Crystal & Space group & Method & Result \\
\hline
ordered HfSe$_{1.5}$S$_{0.5}$ & P$\bar{3}$m1, no. 164 & r2SCAN+rVV10 shifted to the HSE06 gap & refractive index at 589 nm (E ⊥ c) 4.08; n (E ∥ c, λ = 589 nm) 3.27 \\
KCu$_2$P & I4$_1$/amd, no. 141 & r2SCAN shifted to the HSE06 gap & refractive index at 589 nm (E ⊥ c) 4.46; n (E ∥ c, λ = 589 nm) 4.19 \\
KCo$_3$Fe(PO$_4$)$_3$ & Pnnm, no. 58 & r2SCAN+U shifted to the HSE06 gap & a-axis refractive index at 589 nm 1.72; real part of the refractive index for E ∥ b at 589 nm 1.70; n (E ∥ c, λ = 589 nm) 1.72 \\
CoMn$_2$O$_6$ & Cmce, no. 64 & r2SCAN+U+rVV10 shifted to the HSE06 gap & a-axis refractive index at 589 nm 3.03; real part of the refractive index for E ∥ b at 589 nm 2.98; n (E ∥ c, λ = 589 nm) 2.34 \\